Simulation summary

Crystal, Symmetry, System, experiment, Method, Remark, Mean electron effective mass [electron masses]
δ-MgB2H8, -, "biaxial ε∥ = +0.5%, (100) plane", -, GGA-PBEsol, -, 0.62
wurtzite aluminum nitride, -, uniaxial [0001] strain of +0.8%, -, r²SCAN, -, 0.31
titanium dioxide-II, "Pbcn, #60", "biaxial ε∥ = +1.5%, (010) plane", "unstrained TiO2 (anatase, I41/amd): electron mass = 1 m_e (smallest effective mass, slightly oxygen-deficient)", GFN1-xTB (tight binding), doubtful, 3.57
Sc3GaO6, "R3, #146", pressurized to 10 GPa, -, GGA-PBEsol, -, 0.82
hafnium oxide, "Pca21, #29", -, -, SCAN, -, 1.97
HfZrSiGeO8, "I-4m2, #119", -, -, mBJ, doubtful, 2.77
GaBAs2, "P-4m2, #115", -, -, optB88-vdW, doubtful, 0.25
cubic barium titanate, "Pm-3m, #221", -, "BaTiO3 (phase not stated): electron mass = 10 m_e (smallest effective mass, slightly oxygen-deficient)", GGA-PBE, -, 0.58
Si2CN4, "Aea2, #41", "biaxial ε∥ = +3.6%, (001) plane", -, GGA-PBE, -, 0.93
tetragonal LaOCl, P4/nmm, -, -, PBEsol+D3(BJ), -, 0.86
ScGaAl2N4, "P-42m, #111", -, -, GGA-PBEsol, -, 0.31
LuGaAl2O6, "C2/m, #12", -, -, r²SCAN, -, 0.39